First-principles data

compound & method & nearest-neighbor Ni distance at the lowest-energy site [angstrom] & vertical distance above the outermost atom of the clean surface, at the minimum-energy site [angstrom] & Bader charge at the lowest-energy site [e] & adatom spin moment magnitude (Hirshfeld) at the preferred adsorption site [Bohr magnetons] \\
\hline
Ni(110) with a single Ni adatom & RPBE & 2.35 & 1.16 & -0.03 & 0.86 \\